Calculated properties

Task: estimate the DFT (PBE) result for Co4N [Pm-3m].
Answer: volume 10 Å3/atom

Task: estimate the DFT (r2SCAN) result for Ni4GeSi3 [R3, rhombohedral].
Answer: volume 12 Å3/atom

Q: What does DFT (PBEsol) give for K2TlSbBr6 [Fm-3m, cubic]?
A: The volume is 39 Å3/atom.

Q: What does MACE-MPA-0 (machine-learned potential) give for Ag3Cu5O4 [C2, monoclinic]?
A: The volume is 15 Å3/atom.